Computed values

## Sc3Mg3Pd2 [P4/mmm]
DFT-r2SCAN results
weighted surface energy of the Wulff shape: 1.03 J m⁻²
percentage area of the main crystallographic form in the equilibrium habit: 41 %
flatness of the Wulff construction: 1.33
elongation of the equilibrium crystal shape: 1
sphericity of the equilibrium crystal shape: 0.91
formation energy of a 5-nanometer particle: -0.299 eV per atom

## Ti4AgGaC2 [P-6m2]
DFT-r2SCAN results
weighted surface energy of the Wulff shape: 1.642 J m⁻²
percentage area of the main crystallographic form in the equilibrium habit: 41 %
flatness of the Wulff construction: 1.5
elongation of the equilibrium crystal shape: 1
sphericity of the equilibrium crystal shape: 0.86
formation energy of a 5-nanometer particle: -0.489 eV per atom

## Sr₂Eu₂In₂N [I4₁/amd]
r2SCAN+rVV10 results
weighted surface energy of the Wulff shape: 0.741 J m⁻²
percentage area of the main crystallographic form in the equilibrium habit: 36 %
flatness of the Wulff construction: 1.05
elongation of the equilibrium crystal shape: 1
sphericity of the equilibrium crystal shape: 0.94

## Nb₃Mo₅ [P4/mmm]
DFT-r2SCAN results
weighted surface energy of the Wulff shape: 2.96 J m⁻²
flatness of the Wulff construction: 1
elongation of the equilibrium crystal shape: 1.02
sphericity of the equilibrium crystal shape: 0.96
formation energy of a 5-nanometer particle: 0.254 eV per atom